DFT results

LiCaCoH₆ [F-43m] by DFT (r2SCAN) → electrons per atom (filled shells, Co 3d) 8.0, band centre from the valence band top (filled shells, Co 3d) -0.64 eV, electrons per atom (filled shells, H 1s) 1.4, band centre from the valence band top (filled shells, H 1s) -2.56 eV
Pt₃Ga₂S₂ [R-3m] by DFT (r2SCAN) → electrons per atom (filled shells, S 3p) 4.3, band centre from the Fermi level (filled shells, S 3p) -5.11 eV
ScZrMnCo3 [R3m] by DFT (r2SCAN) → electrons per atom (filled shells, Sc 3d) 1.9, band centre from the Fermi level (filled shells, Sc 3d) -2.10 eV, electrons per atom (filled shells, Zr 4d) 3.2, band centre from the Fermi level (filled shells, Zr 4d) -2.36 eV, electrons per atom (filled shells, Mn 3d) 5.8, band centre from the Fermi level (filled shells, Mn 3d) -2.33 eV
C8H32N4O16P4 [P-1] by r2SCAN+rVV10 → electrons per atom (filled shells, C 2p) 2.9, band centre from the valence band top (filled shells, C 2p) -4.41 eV, electrons per atom (filled shells, H 1s) 0.5, band centre from the valence band top (filled shells, H 1s) -5.10 eV, electrons per atom (filled shells, P 3p) 1.2, band centre from the valence band top (filled shells, P 3p) -5.21 eV
Ag₅Au₂Te₄ [C2/m] by r2SCAN+rVV10 → electrons per atom (filled shells, Ag 4d) 9.9, band centre from the Fermi level (filled shells, Ag 4d) -4.24 eV, electrons per atom (filled shells, Au 5d) 9.7, band centre from the Fermi level (filled shells, Au 5d) -4.45 eV, electrons per atom (filled shells, Te 5s) 1.9, band centre from the Fermi level (filled shells, Te 5s) -11.35 eV
PbFePuO₅ [C2/c] by r2SCAN+U → electrons per atom (filled shells, Pb 6s) 1.9, band centre from the valence band top (filled shells, Pb 6s) -5.61 eV, electrons per atom (filled shells, Pb 6p) 0.8, band centre from the valence band top (filled shells, Pb 6p) -3.15 eV, electrons per atom (filled shells, Fe 3d) 5.7, band centre from the valence band top (filled shells, Fe 3d) -5.35 eV
HfTi₄In₃ [P4/mmm] by DFT (r2SCAN) → electrons per atom (filled shells, Hf 5d) 3.2, band centre from the Fermi level (filled shells, Hf 5d) -1.57 eV, electrons per atom (filled shells, Ti 3d) 2.9, band centre from the Fermi level (filled shells, Ti 3d) -1.22 eV, electrons per atom (filled shells, In 5s) 1.1, band centre from the Fermi level (filled shells, In 5s) -6.26 eV
BaMgIn₆ [P4/mmm] by DFT (r2SCAN) → electrons per atom (filled shells, Ba 5p) 6.0, band centre from the Fermi level (filled shells, Ba 5p) -14.32 eV, electrons per atom (filled shells, In 5s) 1.2, band centre from the Fermi level (filled shells, In 5s) -5.69 eV, electrons per atom (filled shells, In 5p) 2.3, band centre from the Fermi level (filled shells, In 5p) -2.84 eV
Cs2EuF6 [P-3m1] by DFT (r2SCAN) → electrons per atom (filled shells, Cs 5p) 5.9, band centre from the valence band top (filled shells, Cs 5p) -4.42 eV, electrons per atom (filled shells, Eu 5d) 1.1, band centre from the valence band top (filled shells, Eu 5d) -2.10 eV, electrons per atom (filled shells, Eu 4f) 5.9, band centre from the valence band top (filled shells, Eu 4f) -1.44 eV
Y₂PtGe [P2₁/m] by DFT (r2SCAN) → electrons per atom (filled shells, Y 4d) 1.9, band centre from the Fermi level (filled shells, Y 4d) -2.50 eV, electrons per atom (filled shells, Pt 5d) 9.0, band centre from the Fermi level (filled shells, Pt 5d) -3.60 eV, electrons per atom (filled shells, Ge 4s) 1.4, band centre from the Fermi level (filled shells, Ge 4s) -8.56 eV
Fe₅Co₄Ge [C2/m] by DFT (r2SCAN) → electrons per atom (filled shells, Ge 4p) 3.4, band centre from the Fermi level (filled shells, Ge 4p) -4.78 eV
C₁₇H₂₁BrO [P2₁] by r2SCAN+rVV10 → electrons per atom (filled shells, Br 4p) 5.0, band centre from the valence band top (filled shells, Br 4p) -2.58 eV
ordered SnAs₀.₂P₀.₈ [Immm] by DFT (r2SCAN) → electrons per atom (filled shells, Sn 5s) 1.5, band centre from the Fermi level (filled shells, Sn 5s) -6.96 eV, electrons per atom (filled shells, Sn 5p) 2.1, electrons per atom (filled shells, As 4s) 1.7, band centre from the Fermi level (filled shells, As 4s) -10.98 eV, electrons per atom (filled shells, As 4p) 3.6
Ac₃Ta₂N₅S₂ [I4/mmm] by DFT (r2SCAN) → electrons per atom (filled shells, Ac 6d) 1.3, band centre from the valence band top (filled shells, Ac 6d) -3.12 eV, electrons per atom (filled shells, Ac 5f) 0.4, band centre from the valence band top (filled shells, Ac 5f) -2.53 eV, electrons per atom (filled shells, Ta 5d) 2.6, band centre from the valence band top (filled shells, Ta 5d) -3.93 eV
Nb₄ZnGeC₂ [P-6m2] by DFT (r2SCAN) → electrons per atom (filled shells, Ge 4p) 2.8, band centre from the Fermi level (filled shells, Ge 4p) -3.29 eV, electrons per atom (filled shells, C 2p) 3.2, band centre from the Fermi level (filled shells, C 2p) -4.59 eV
YHf₄S₈ [R-3m] by DFT (r2SCAN) → electrons per atom (filled shells, Y 4d) 2.0, electrons per atom (filled shells, Hf 5d) 2.8, electrons per atom (filled shells, S 3p) 4.6, band centre from the Fermi level (filled shells, S 3p) -4.53 eV
Ba₆Ti₅OS₁₅ [C222₁] by DFT (r2SCAN) → electrons per atom (filled shells, S 3p) 4.9, band centre from the valence band top (filled shells, S 3p) -2.04 eV
Pt2InGa [Pmmn] by DFT (r2SCAN) → electrons per atom (filled shells, Ga 4s) 1.2, band centre from the Fermi level (filled shells, Ga 4s) -6.83 eV, electrons per atom (filled shells, Ga 4p) 2.0, band centre from the Fermi level (filled shells, Ga 4p) -4.11 eV
jadarite (NaLiHSiB₃O₈) by DFT (r2SCAN) → electrons per atom (filled shells, O 2p) 5.0, band centre from the valence band top (filled shells, O 2p) -2.95 eV
Mg2ZrNbN4 [P2/m] by DFT (r2SCAN) → electrons per atom (filled shells, Zr 4d) 2.2, band centre from the Fermi level (filled shells, Zr 4d) -4.93 eV, electrons per atom (filled shells, Nb 4d) 3.1, band centre from the Fermi level (filled shells, Nb 4d) -4.75 eV, electrons per atom (filled shells, N 2p) 4.4, band centre from the Fermi level (filled shells, N 2p) -4.43 eV
C₁₆H₁₁NO [P-1] by r2SCAN+rVV10 → electrons per atom (filled shells, C 2p) 2.7, band centre from the valence band top (filled shells, C 2p) -4.54 eV, electrons per atom (filled shells, H 1s) 0.6, band centre from the valence band top (filled shells, H 1s) -5.51 eV, electrons per atom (filled shells, O 2p) 4.7, band centre from the valence band top (filled shells, O 2p) -3.59 eV
Ba3Pd2O7 [I4/mmm] by DFT (r2SCAN) → electrons per atom (filled shells, Ba 5p) 5.9, band centre from the Fermi level (filled shells, Ba 5p) -10.68 eV, electrons per atom (filled shells, Pd 4d) 7.9, band centre from the Fermi level (filled shells, Pd 4d) -3.73 eV, electrons per atom (filled shells, O 2p) 5.1, band centre from the Fermi level (filled shells, O 2p) -2.19 eV
CaRh [Cmcm] by DFT (r2SCAN) → electrons per atom (filled shells, Rh 4d) 8.7, band centre from the Fermi level (filled shells, Rh 4d) -1.93 eV
YbPdAuSi₂ [I-4m2] by DFT (r2SCAN) → electrons per atom (filled shells, Au 5d) 9.5, band centre from the Fermi level (filled shells, Au 5d) -5.78 eV, electrons per atom (filled shells, Si 3p) 3.0, band centre from the Fermi level (filled shells, Si 3p) -3.82 eV
Rb₂Pa₂PuTe₆ [C2/m] by r2SCAN+rVV10 → electrons per atom (filled shells, Pu 5f) 5.6, band centre from the Fermi level (filled shells, Pu 5f) -0.79 eV, electrons per atom (filled shells, Te 5s) 1.7, band centre from the Fermi level (filled shells, Te 5s) -11.38 eV, electrons per atom (filled shells, Te 5p) 4.5, band centre from the Fermi level (filled shells, Te 5p) -3.02 eV
SrScAsO [Pmc21] by DFT (r2SCAN) → electrons per atom (filled shells, Sc 3d) 1.5, band centre from the valence band top (filled shells, Sc 3d) -2.73 eV, electrons per atom (filled shells, As 4s) 1.7, band centre from the valence band top (filled shells, As 4s) -9.38 eV, electrons per atom (filled shells, As 4p) 4.6, band centre from the valence band top (filled shells, As 4p) -1.20 eV
C₆H₁₂N₂O₃ [P-1] by r2SCAN+rVV10 → electrons per atom (filled shells, N 2p) 3.7, band centre from the valence band top (filled shells, N 2p) -4.83 eV
NaBiWTeO8 [I-4] by DFT (r2SCAN) → electrons per atom (filled shells, Te 5s) 0.7, band centre from the valence band top (filled shells, Te 5s) -8.73 eV, electrons per atom (filled shells, Te 5p) 1.3, band centre from the valence band top (filled shells, Te 5p) -4.73 eV, electrons per atom (filled shells, O 2p) 4.9, band centre from the valence band top (filled shells, O 2p) -2.26 eV
LaCuZn₃ [Cmcm] by DFT (r2SCAN) → electrons per atom (filled shells, La 5d) 2.7, band centre from the Fermi level (filled shells, La 5d) -2.06 eV, electrons per atom (filled shells, La 4f) 0.2, band centre from the Fermi level (filled shells, La 4f) -1.47 eV, electrons per atom (filled shells, Cu 3d) 9.8, band centre from the Fermi level (filled shells, Cu 3d) -3.19 eV
Sc2OsTl [P4/mmm] by DFT (r2SCAN) → electrons per atom (filled shells, Sc 3d) 1.8, band centre from the Fermi level (filled shells, Sc 3d) -2.15 eV, electrons per atom (filled shells, Os 5d) 7.1, band centre from the Fermi level (filled shells, Os 5d) -2.28 eV, electrons per atom (filled shells, Tl 6s) 1.4, band centre from the Fermi level (filled shells, Tl 6s) -7.06 eV
Ni₄Pd₅Ag [P4/mmm] by DFT (r2SCAN) → electrons per atom (filled shells, Ni 3d) 8.7, band centre from the Fermi level (filled shells, Ni 3d) -1.97 eV, electrons per atom (filled shells, Pd 4d) 9.4, band centre from the Fermi level (filled shells, Pd 4d) -3.06 eV, electrons per atom (filled shells, Ag 4d) 9.8, band centre from the Fermi level (filled shells, Ag 4d) -4.55 eV
MoNi₄Ru [Cmcm] by DFT (r2SCAN) → electrons per atom (filled shells, Mo 4d) 5.3, band centre from the Fermi level (filled shells, Mo 4d) -3.43 eV, electrons per atom (filled shells, Ni 3d) 8.8, band centre from the Fermi level (filled shells, Ni 3d) -2.19 eV, electrons per atom (filled shells, Ru 4d) 7.3, band centre from the Fermi level (filled shells, Ru 4d) -3.39 eV